First-principles data

1. amorphous HfO2 with 6.7 OH per nm², carrying the product of O-H* + WF6 → O-WF5* + HF, reaction WF5* + H2 → WHF4* + HF, 1.19 nm² cell: r2SCAN+rVV10 (remark: one patch of a glass that a learned potential made; the precursor's own reaction is doubtful) d(W–H) of the new bond in the product 1.69 angstrom